Formula, Symmetry, System, expt., Method, Remark, Result
YSc2InN4, P2/m, +4.5% shear strain between [100] and [010], -, HSE, -, computed direct band gap 1.786 eV
Co4Mn5Ni, No. 123, -, -, MACE-MPA-0 (machine-learned potential), -, bulk modulus 172 GPa
ZrV5CN5, P3m1, -1% biaxial strain in the (0001) plane, -, r²SCAN, -, out-of-plane strain ε⊥ for the (0001) orientation 0.423 %
KSbSe2, P2/c, -, -, GGA-PBE, -, cell length a 6.685 Å; cell parameter along the b axis 6.632 Å; unit-cell edge length c 13.53 Å; ρ 3.820 g/cm3; ⟨dNN⟩ 2.777 Å; conventional unit cell angle β 112.5 °
AuMn, No. 221, +0.5% uniaxial strain along [001], "unstrained AuMn (distorted CsCl type, P4/mmm): ordered moment = 3.5 μB (for Mn)", r²SCAN, -, electronic DOS in a window of about ±0.4 eV centered on the Fermi energy 0.375 states/eV per atom; max. atomic spin moment ms 4.159 μ_B
B2In2N3P, No. 156, on the lattice of Ga2B2N3P, -, DFT-LDA, -, computed band gap Eg 0.00 eV
CoFe2O4 (cobalt ferrite), No. 227, -, saturation moment per atom = 0.529 μB (spinel), RPBE, -, magnetization M 0.71 μ_B/atom
SnSi4C5, P3m1, +1.6% biaxial strain in the (0001) plane, -, GFN1-xTB (tight binding), without LO-TO splitting, highest optical phonon frequency at Γ 849 cm^-1
YGaAlN3, Cm, +1.5% uniaxial strain along [100], -, GGA-PBE, -, electron effective mass m* 0.69 m₀
wurtzite cadmium telluride, No. 186, -, "CdTe (zincblende, F-43m): hole mass = 0.66 m_e", GGA-PBEsol, -, hole effective mass (harmonic mean over directions) 0.168 m₀
AuTlAsCl, P3m1, at 4 GPa, -, r²SCAN, -, electronic DOS in a window of about ±0.2 eV centered on the Fermi energy 0.662 states/eV per atom
SnTe, Fm-3m, on the lattice of GeTe, -, GGA-PBEsol, -, ⟨dNN⟩ 2.951 Å; mean distance between the tin site and the 6 closest atoms 2.951 Å
BiSbSe3, -, sheet, -, GGA-PBE, -, ionisation energy 5.73 eV
TmSb (thulium antimonide), No. 194, -, -, MACE-MPA-0 (machine-learned potential), -, energy relative to the rock-salt phase 61.76 meV per atom
Al4Se3S, P3m1, -, -, DFT-LDA, -, electron effective mass m* 0.76 m₀
ordered InP0.5Sb0.5, No. 166, -, -, PET-OMat-S (machine-learned potential), -, c44 22.96 GPa
BaO6SrZr2, No. 25, -, -, GGA-PBEsol, -, computed band gap Eg 3.19 eV
AlN3NbW, No. 189, -, -, PET-OMAD-S (machine-learned potential), -, bulk modulus 289 GPa
AgNbRu2, No. 225, -, -, PET-MAD-S 1.6 (machine-learned potential), -, longitudinal wave speed cL in a polycrystal 5.107 km s⁻¹; shear sound speed (polycrystalline) 2.320 km s⁻¹; Debye temperature from elastic wave velocities 315.2 K
Br3I3K2Sn, No. 42, -, -, r²SCAN, doubtful: it includes the strain energy of another functional's geometry, formation energy from the elements -1.29 eV per atom
La5Pb3, No. 193, -, -, MACE-MPA-0 (machine-learned potential), -, mean atomic volume 34.9 Å³ per atom
Br4GePb, No. 12, -, -, PET-OMat-S (machine-learned potential), -, formation energy from the elements -0.77 eV per atom
MoNbSe4, -, sheet, -, GGA-PBE, -, WF 5.47 eV
Si4Ta3Zr, No. 25, -, -, GGA-PBEsol, -, formation energy from the elements -0.37 eV per atom
ordered Na0.5Li0.5Ge, No. 15, -, -, PET-OMat-S (machine-learned potential), -, lowest zone-centre optic mode frequency (negative when imaginary) 10.87 cm^-1
Ag6Se5Te, No. 156, +1.5% uniaxial strain along [0001], -, r²SCAN, -, electronic DOS in a window of about ±0.4 eV centered on the Fermi energy 0.332 states/eV per atom
Bi2Se3, -, "sheet, +0.8% biaxial strain in its plane", -, MACE-MPA-0 (machine-learned potential), -, energy relative to the unstrained structure 0.562 meV per atom; mean in-plane stress (σxx + σyy)/2 (negative in compression) 0.257 N/m
IrMo, No. 221, -, -, rSCAN, -, electronic DOS in a window of about ±0.2 eV centered on the Fermi energy 1.831 states/eV per atom; average band velocity magnitude at EF 4.220 10⁵ m/s; ΔE (vs. P-3m1 phase) 227.7 meV per atom
C2PbSi2Sn, No. 44, -, -, GGA-PBE, -, mean atomic volume 17.9 Å³ per atom
WC-type hafnium nitride, -, -, -, GGA-PBEsol, -, total density of states (TDOS) at EF 0.862 states/eV per atom; average band velocity magnitude at EF 3.238 10⁵ m/s
ordered Sn0.25Si0.25Ge0.5, No. 160, -, -, SevenNet-0 (machine-learned potential), -, formation energy from the elements 0.06 eV per atom
SbTe3Tl3, No. 160, -, -, WC, -, mean atomic volume 33.6 Å³ per atom